DFT results

Compound, Symmetry, System, Method, Result
CoPdGe2, P2_1, -3% (001) biaxial strain, DFT (PBEsol), longest center-to-vertex distance in the Pd coordination polyhedron 3.054 Å; strain along the (001) plane normal 6.274 %
PdPt2Te3, Cmc2_1, -2% (001) biaxial strain, DFT (PBE), longest center-to-vertex distance in the Pd coordination polyhedron 2.914 Å; strain along the (001) plane normal 2.406 %
CoPdSi2, P2_1, -4.5% (001) biaxial strain, DFT (PBEsol), longest center-to-vertex distance in the Pd coordination polyhedron 3.072 Å; strain along the (001) plane normal 8.424 %
PtPdTe2Se2, Pm, under uniaxial strain of +1.2% in the [010] direction, DFT (PBEsol), longest center-to-vertex distance in the Pd coordination polyhedron 2.671 Å; average transverse strain -0.432 %
Fe3Co8Pd, P2/m, -2% biaxial strain in the (010) plane, DFT (PBEsol), longest center-to-vertex distance in the Pd coordination polyhedron 2.547 Å; strain along the (010) plane normal 2.536 %
MnP-type palladium monogermanide, Pnma, -, DFT (PBE), longest center-to-vertex distance in the Pd coordination polyhedron 3.034 Å
PdAsSe, Immm, at 5 GPa, PBE+D3(BJ), longest center-to-vertex distance in the Pd coordination polyhedron 2.817 Å; volume change -4.287 %
Pd5In3, Pbam, -1% biaxial strain in the (010) plane, DFT (PBE), longest center-to-vertex distance in the Pd coordination polyhedron 3.448 Å; strain along the (010) plane normal 1.009 %
PtPdSe3S, P2_1, under uniaxial strain of -3% in the [010] direction, rev-vdW-DF2, longest center-to-vertex distance in the Pd coordination polyhedron 2.447 Å; average transverse strain 1.460 %
CoPd2Ni3, Amm2, -2.4% (001) biaxial strain, DFT (PBE), longest center-to-vertex distance in the Pd coordination polyhedron 2.682 Å; strain along the (001) plane normal 3.200 %
RuPdGe2, Pmn2_1, -, DFT (r2SCAN), longest center-to-vertex distance in the Pd coordination polyhedron 2.594 Å
PdSn4, Ccce, -1.5% (100) biaxial strain, DFT (PBE), longest center-to-vertex distance in the Pd coordination polyhedron 2.842 Å; strain along the (100) plane normal 1.214 %
Rb4Pd3Ni3S8, C2, -1% (001) biaxial strain, DFT (r2SCAN), longest center-to-vertex distance in the Pd coordination polyhedron 2.366 Å; strain along the (001) plane normal 0.805 %
ordered PdGe0.5Si0.5, P2_1/m, under uniaxial strain of +0.75% in the [010] direction, DFT (PBE), longest center-to-vertex distance in the Pd coordination polyhedron 3.118 Å
PdAg2Cu3Sn2, Pm, under uniaxial strain of -0.8% in the [100] direction, DFT (PBE), longest center-to-vertex distance in the Pd coordination polyhedron 3.033 Å; average transverse strain 0.295 %
PdAu4, C2/m, +3% biaxial strain in the (010) plane, DFT (PBEsol), longest center-to-vertex distance in the Pd coordination polyhedron 2.961 Å; strain along the (010) plane normal -3.959 %
polarite (BiPd), -, -0.5% (001) biaxial strain, DFT (PBE), longest center-to-vertex distance in the Pd coordination polyhedron 3.336 Å; strain along the (001) plane normal 0.617 %
PdNi3Ge2Si2, Pm, 5 GPa, DFT (PBEsol), longest center-to-vertex distance in the Pd coordination polyhedron 2.878 Å; volume change -2.789 %
palladium diphosphide, C2/c, +0.5% (001) biaxial strain, DFT (PBEsol), longest center-to-vertex distance in the Pd coordination polyhedron 2.335 Å; strain along the (001) plane normal -0.483 %
SrPdGa3, Cmcm, under uniaxial strain of +2% in the [100] direction, DFT (r2SCAN), longest center-to-vertex distance in the Pd coordination polyhedron 2.573 Å; average transverse strain -0.581 %
PdAuSn8, C222, -, DFT (LDA), longest center-to-vertex distance in the Pd coordination polyhedron 2.771 Å
PdCrO2, C2/m, +1.5% (001) biaxial strain, DFT (PBE), longest center-to-vertex distance in the Pd coordination polyhedron 2.025 Å; strain along the (001) plane normal -0.832 %
HfZrPdPtSi2, Pmc2_1, -, DFT (PBEsol), longest center-to-vertex distance in the Pd coordination polyhedron 3.084 Å
PdNi3GeSi3, Pm, 16 GPa, DFT (PBE), longest center-to-vertex distance in the Pd coordination polyhedron 2.726 Å; volume change -8.209 %
ordered PdSe1.5S0.5, P2_1, +1% (001) biaxial strain, rev-vdW-DF2, longest center-to-vertex distance in the Pd coordination polyhedron 2.513 Å; strain along the (001) plane normal -2.404 %
PtPd2NiSi4, Pm, +2% uniaxial strain along [100], DFT (PBEsol), longest center-to-vertex distance in the Pd coordination polyhedron 2.889 Å; average transverse strain -0.706 %
PtPdSi2, Pmn21, -1% biaxial strain in the (001) plane, DFT (LDA), longest center-to-vertex distance in the Pd coordination polyhedron 2.885 Å; strain along the (001) plane normal 1.039 %
PdPtNi2O4, C2/m, -2.4% biaxial strain in the (100) plane, DFT (LDA), longest center-to-vertex distance in the Pd coordination polyhedron 1.975 Å; strain along the (100) plane normal 1.468 %
Pt3Pd, Cmmm, under uniaxial strain of +1% in the [100] direction, DFT (PBEsol), longest center-to-vertex distance in the Pd coordination polyhedron 2.797 Å; average transverse strain -0.388 %
PdNiSi2, Pmn2_1, +1% (010) biaxial strain, DFT (LDA), longest center-to-vertex distance in the Pd coordination polyhedron 2.798 Å; strain along the (010) plane normal -0.849 %
PdPb4, Ccce, -, DFT (PBEsol), longest center-to-vertex distance in the Pd coordination polyhedron 2.903 Å
MnFe2Pd4Pt5, Pmm2, under uniaxial strain of +2% in the [010] direction, DFT (PBEsol), longest center-to-vertex distance in the Pd coordination polyhedron 2.762 Å; average transverse strain -0.710 %